[optB86b-vdW+U] GdO4Sb (No. 13): CBM effective mass = 0.41 m_e
[r²SCAN+D3(BJ)] BaCaO6RaSe (No. 216): CBM effective mass = 0.51 m_e
[rVV10] ScBiSb2Se2Te4 (Pm): CBM effective mass = 0.25 m_e
[r²SCAN] Ba3SrCa2S6 (Cm) (remark: doubtful): CBM effective mass = 0.44 m_e
[r²SCAN] C4Si3Ti (No. 156): CBM effective mass = 0.92 m_e
[r²SCAN] Bi2RbS4Tl (No. 5): CBM effective mass = 0.41 m_e
[PBEsol] Cd7S5Se2 (No. 160): CBM effective mass = 0.09 m_e
[r²SCAN] HgKNaTe (No. 216): CBM effective mass = 0.30 m_e
[TM] ordered Sn0.25Ge0.5Si0.25O2 (No. 71): CBM effective mass = 0.25 m_e
[rev-vdW-DF2] Rb3TaTeSePo2 (Cm): CBM effective mass = 0.92 m_e
[AM05] Ag3NbSe4 (No. 215): CBM effective mass = 1.20 m_e
[HSE03] AtSSb (No. 11): CBM effective mass = 0.24 m_e
[PBEsol] As2Ga2MgO7 (No. 155) (remark: doubtful): CBM effective mass = 0.67 m_e
[v2-sregTM] ordered Hf0.25Zr0.75Br2 (No. 160): CBM effective mass = 0.60 m_e
[LDA] BrCl2K (No. 194): CBM effective mass = 1.04 m_e
[r²SCAN+D3(BJ)-ATM] GaPTe2Se2 (P1): CBM effective mass = 0.64 m_e